First-principles data

compound	space group	case	functional	remark	result
gaseous YCl2(C2H4)	-	name: dichloro(ethylene)yttrium	ωB97M-V//ωB97X-D3(BJ)	not checked against measurements	adiabatic ionization energy 6.56 eV
alpha-quartz silicon(IV) oxide	-	Pd_Si center, net spin moment: 1 μB for charge -1, 0 μB for charge -2, metastable defect configuration for charge -1	DD-r2SCAN	a lower state was found	mass-weighted displacement ΔQ between the charge states (-1/-2) 4.01 amu^½ Å; largest displacement of an atom between the charge states (-1/-2) 0.38 Å
reaction Ni(Cp)* → Ni* + (Cp)* on Al/Ni-terminated NiAl(110) precovered with 12.8 Al per nm²	-	0.94 nm² surface supercell	r2SCAN+rVV10//rev-vdW-DF2	the same calculation in rev-vdW-DF2 missed its lab check on clean surfaces' barriers; the barrier may be too high, as the path starts above the reactants' lowest state; the saddle is mainly another motion than the bond's breaking; it binds differently on the clean surface	energy of the transition state less that on the clean surface, both relative to the gas -1.51 eV
otherwise hydrogen-terminated Si(111) surface	-	reaction Cl* + H* → HCl(g) (recombinative desorption) at two neighbouring top atoms (Si-Cl and Si-H), surface cell area 1.15 nm²	transition-state theory on HSE06-D3(BJ)//r2SCAN+rVV10	r2SCAN+rVV10 missed its lab check on barriers; the saddle may be that of another motion	log10 of the rate constant of crossing the barrier in s⁻¹ (400 °C) -8.8; log10 of the rate constant of crossing the barrier in s⁻¹ (600 °C) -3.4; log10 of the rate constant of crossing the barrier in s⁻¹ (800 °C) -0.1; log10 of the rate constant of crossing the barrier in s⁻¹ (1000 °C) 2.2
gas-phase reaction BEtCl2 → BCl2 + Et	-	-	PBE0-D3(BJ)	-	B-C distance to the leaving ligand in the reactant 1.556 Å; total Wiberg-Mayer bond order to the leaving ligand 1.02; relaxed force constant of the bond that breaks 384 N/m; Bader charge on the leaving ligand in the reactant -0.60 e; electronic dissociation energy to unrelaxed fragments 475 kJ/mol
free pair of neutral indium and barium atoms	-	energies in the center-of-mass system, collision at zero impact parameter, lowest state found	scalar-relativistic r2SCAN	not checked against measurements	distance of closest approach (at 1000 eV) 0.738 Å; distance of closest approach (at 3000 eV) 0.532 Å
B in place of one N atom 4.8 Å below the N-terminated ε-TaN(10-11) surface	-	-	r2SCAN+rVV10 on rescaled rev-vdW-DF2 geometries	the same calculation in rev-vdW-DF2 missed its lab check on pure metals	substitution energy (B taken from gaseous BH3 minus 3/2 H2, N returned to gaseous NH3 minus 3/2 H2) 1.05 eV
a-GaZnO (Ga:Zn = 2:1)	-	Ga atom (bonded to 4 O; 3.52 Å from the defect) at an O vacancy holding one H (charge +1; as H on metal; the missing O was bonded to 3 Ga; nearest metals Ga at 1.8 Å, Ga at 2.0 Å, Ga at 2.3 Å, Zn at 3.2 Å and Ga at 3.3 Å)	LAK on r2SCAN geometries	such values missed their lab check; a learned potential made the glass	quadrupole coupling C_Q of ⁷¹Ga 19.9 MHz
ruthenium monoaluminide	Pm-3m, No. 221	step along [010] on the Al-terminated (100) surface, stepped (401) surface, 11.9 Å terraces separated by unreconstructed monolayer-high steps, edge termination favored by PBEsol at the middle of the chemical potential range, least coordinated site Al with 6 neighbors, 0.5 Al atoms per period above the bulk-plus-terrace count, evaluated for the Al atom having 12 neighbors in a 3.09 Å radius	GGA-PBEsol	-	outward displacement from the bulk site (normal to the vicinal surface) -0.06 Å; mean change in its bond lengths from the bulk -1.1 %
(001)-oriented rock-salt MgO/BeO superlattice	-	1/1 stacking of cation planes, fully relaxed cell, P21 symmetry, pseudocubic setting a ≤ b	DFT-LDA	the same calculation in PBEsol on the r2SCAN+rVV10 structure missed its lab check; the rock-salt cell is probably only metastable	optical permittivity along a 3.01; optical permittivity along b 3.06; optical permittivity along c 3.09
CCHCO* fragmentation step giving CHC* + CO* on an Rh(111) slab	-	-	optB88-vdW//rev-vdW-DF2	not checked against measurements	reaction energy (each species adsorbed separately) -0.57 eV
β-Si3N4(0001) with 6.0 NH2 and 6.0 NH per nm²	-	B atom (bonded to 3 H, and to N of the surface) of intact adsorbed BH3, coverage 0.67 per nm²	r2SCAN on r2SCAN+rVV10 geometries	-	Bader charge of B (ground state) 1.85 e; Bader charge of B (with the core hole, counting its charge) 0.18 e; adsorbate's gain of Bader electrons with the core hole (which overstates the charge transfer) 0.48